compound; space group; case; theory; remark; result
orthorhombic MoRu3Ni2; Amm2, No. 38; -1% strain applied along the [100] axis; HISS; doubtful: the k-mesh, or the interpolation on it, may be too coarse; density of states within about 0.2 eV of the Fermi energy 0.658 states/eV per atom
cubic BaCaSc4O8; F-43m, No. 216; -; OFR2; -; electron band mass 0.87 m₀